Computed values

* HfZrFe2Cu [Cc]: r2SCAN meta-GGA mean distance from Zr to its 15 nearest neighbours 2.966 Å, mean distance from Hf to its 15 nearest neighbours 2.963 Å
* Ni$_{2}$Co$_{2}$Ta$_{7}$Zr [Cmm2, orthorhombic]: r2SCAN meta-GGA mean distance from Zr to its 15 nearest neighbours 3.026 Å
* Pd$_{4}$ZrHf$_{3}$Ge$_{4}$ [Pm, monoclinic]: r2SCAN meta-GGA mean distance from Zr to its 15 nearest neighbours 3.096 Å, mean distance from Hf to its 15 nearest neighbours 3.089 Å